We ran HSE06+D3 on C5FeO5 in C2/c, monoclinic and found that its theoretical band gap is 4.9 eV.